{"formula": "BaSbH", "sg": "R3m", "xc": "PBEsol", "G_VRH [GPa]": 14.00, "VRH Young's modulus [GPa]": 35.79, "c11 [GPa]": 49.79, "c12 [GPa]": 15.54, "c13 [GPa]": 19.81}